[WC] NiCu, thin film exposing the (100) face, thickness ≈ 8 Å, indexed as {111} in the underlying cubic cell, Fe substituted for the outermost Cu: near-EF spin polarization = -66.24 %
[DFT-PBE] NiFe in P-6m2, (11-20) surface plane, 6.2 Å thick layer (remark: doubtful): near-EF spin polarization = -69.52 %